DFT results

compound & symmetry & system & theory & result \\
\hline
VWSi2C4 & P3m1 & on the lattice of HfWSi2C4 & r2SCAN & mean nearest-neighbor separation 1.968 Å; mean bond length between the V site and its 4 nearest neighbours 1.999 Å \\
vanadium diphosphide & C2/m & fixed WP$_2$ cell & r2SCAN & mean nearest-neighbor separation 2.415 Å; mean bond length between the V site and its 11 nearest neighbours 2.669 Å \\
B$_6$TaW$_2$ & R$\bar{3}$m & uniaxial strain ∥ [11$\bar{2}$0]: -1.5%, transverse dimensions constant & r2SCAN & mean nearest-neighbor separation 1.928 Å; shortest W–X distance (X in the first shell) 2.312 Å; maximum distance from W to its first-shell neighbors 2.492 Å \\
Ag$_4$PdSr & P$\bar{6}$m2 & fixed SrPdCu$_4$ cell & r2SCAN & mean nearest-neighbor separation 2.625 Å; average Ag-site bond length (first coordination sphere) 2.575 Å \\